First-principles data

Compound	Space group	System	Functional	Remark	Result
an N vacancy near the interface of Al2O3 on GaN(0001)	-	0.9 Å into the GaN from interface 2, the N face, (000-1), of GaN against Al2O3, at a site bonded to 1 Al + 3 Ga	HSE06	one site in one model; a metastable level; not converged with the cell's size; this method missed its lab check	+3/+2 CTL relative to the GaN VBM 0.83 eV; conduction band minimum of GaN minus the (+3/+2) charge transition level 2.38 eV; trap energy ET − EV for the +3/+2 transition, with respect to the a-Al2O3 valence band 2.28 eV; trap level (+3/+2) below EC of a-Al2O3 3.16 eV
a free-standing (111) film of 5 cation layers cut from polar orthorhombic (Pca21) HfO2	-	polar axis c, with 3 H2O taken up on each face per 45 Å² cell	LDA on r2SCAN+rVV10 geometries	not checked against measurements; sensitive to the arrangement of H	vacuum-level shift on going from the negatively to the positively polarised face -1.91 eV
diamond (carbon)	-	substitutional erbium atom, -1 charge state, 1 × 10²⁰ defects per cm³, excluding phonon scattering by free carriers	r2SCAN + T-matrix and Boltzmann transport	this method missed its lab check on dopants that give free carriers	κ_lat at 300 K with the defects modeled as pure mass disorder 500 W/mK; phonon thermal conductivity at 300 K with defect-induced force-constant changes but no mass difference 480 W/mK
α-Al2O3(0001) (hydroxylated, bridging OH: 15.3 nm⁻²)	-	band of the skeletal bend at CH bonded to two C and Hf (the lower in wavenumber of 2 such; one mode per cell) at the reacting site after the step O-H* + Hf(MeCp)2Me(OMe) → O-Hf(MeCp)2(OMe)* + CH4, 1.4 nm² per periodic cell	PBEsol	not checked against measurements; the product may have lower forms; rough, from few k-points	infrared intensity per cell, sum of the two in-plane polarizations 36 km/mol
clean Cu(111) surface	-	reaction Si(nPr)(OMe)3 → C6H15O3Si* + H* (by C-H scission; Si(nPr)(OMe)3 = trimethoxy(propyl)silane), in-plane cell area 1.48 nm²	RPBE//r2SCAN+rVV10	r2SCAN+rVV10 missed its lab check on barriers	reaction barrier from the adsorbed state 1.78 eV; energy of the transition state with respect to the separated reactants 2.54 eV
the reaction Al(CH3)3Cl* + ScCl2* → Al(CH3)2Cl* + Sc(CH3)Cl2* on Al/Sc-terminated Al3Sc(111)	-	-	harmonic transition-state theory on RPBE//rev-vdW-DF2	an adsorbate has partly split; the saddle is only one stage's, and another may be higher; DFT didn't follow the whole path	log10(kf/s⁻¹) at 200 °C, per site at unit coverages 10.4; log10(kf/s⁻¹) at 300 °C, per site at unit coverages 10.7; log10(kf/s⁻¹) at 400 °C, per site at unit coverages 11.0
β-silicon nitride	-	complex of an interstitial hydrogen atom and the nitrogen vacancy, charge +2, on the N site with 3 Si at 1.73 Å, atom: N with 3 Si at 1.66 to 1.77 Å, 2.8 Å from the defect	r2SCAN ΔSCF	such values missed their lab check	ΔEB(N 1s) relative to the same site in the perfect lattice 1.72 eV; N 1s binding energy minus its site-averaged value in the defect-free lattice 1.82 eV; initial-state component of the nitrogen 1s XPS chemical shift, referenced to the same crystallographic site in the defect-free host 1.84 eV; screening contribution to the N 1s binding-energy shift with respect to the corresponding site in the pristine crystal -0.12 eV
splitting of the free AsCl⁺ molecular ion into a singly charged arsenic cation and a neutral chlorine atom	-	-	ωB97M-V//ωB97X-D3(BJ)	not checked against measurements; an atom's spin-orbit lowering may be too small	ΔE_diss(0 K) 3.91 eV
low-density amorphous InGaZnO4 (4.75 g/cm³)	-	O atom (of a hydroxyl; neighbours Zn at 2.11 Å (which has 3 O), In at 2.16 Å (5 O), Ga at 2.28 Å (5 O); H at 0.965 Å; 0.97 Å from the defect) at interstitial H (charge -1; as a hydroxyl; nearest metals Zn at 2.6 Å, In at 2.7 Å, Ga at 2.7 Å, Zn at 2.8 Å and Ga at 2.9 Å)	HSE06 on r2SCAN geometries	such values missed their lab check; a learned potential made the glass; metals trap two of the electrons, and in HSE06 such forms are almost never as stable as charge +1; includes a lasting rearrangement of the glass	¹⁷O quadrupole coupling C_Q (eQV_zz/h) -6.71 MHz; quadrupolar asymmetry 0.68
SiC	P63mc	recoiling Si atom, 4H polytype, on one of the polytype's inequivalent sites, bonded to 4 C, 192-atom cell at 0 K, kicked about 3° off [10-10], 17° from pointing at a bonded neighbour, on a line that passes 0.5 Å from the C atom 1.8 Å ahead	r2SCAN molecular dynamics	not checked against measurements; from the kinematics of one head-on collision with a free atom	threshold Xe ion energy for any lasting displacement damage 40.8 eV; minimum electron kinetic energy to reach the recoil threshold for any residual lattice damage 245 keV
amorphous SiO2 surface with an OH density of 4.1 nm⁻²	-	TaCl5 adsorbed, in-plane cell area 1.45 nm²	transition-state theory on ωB97M-V//r2SCAN+rVV10	not checked against measurements; one patch of a glass that a learned potential made; the slab has a lower form	Arrhenius activation energy of molecular desorption at 250 °C 1.16 eV; log10 k_des (k_des in s⁻¹) for desorption of the intact molecule at 150 °C 3.9; log10 k_des (k_des in s⁻¹) for desorption of the intact molecule at 250 °C 6.5; log10 k_des (k_des in s⁻¹) for desorption of the intact molecule at 350 °C 8.3; log10 k_des (k_des in s⁻¹) for desorption of the intact molecule at 450 °C 9.6
clean Ru(0001) surface	-	reaction AlMe3 → C3H8Al* + H* (by C-H scission; AlMe3 = trimethylaluminium) at a full inhibitor layer of (dimethylamino)trimethylsilane (bound by SiMe3(NMe2) → SiC5H14N* + ½ H2; 1.9 per nm²), 1.57 nm² surface unit cell, gas-phase pressure of 10 Pa	transition-state theory on r2SCAN+rVV10	not checked against measurements; from a constrained structure, not a true saddle; the inhibitors move aside, over an unknown barrier; the top may be a constrained point on the way into the layer; with estimated vibrations	log10 A (s⁻¹), reaction from the adsorbed state, 250 °C 14.7; log10 of the forward rate constant from the adsorbed state (s⁻¹) at 250 °C 6.7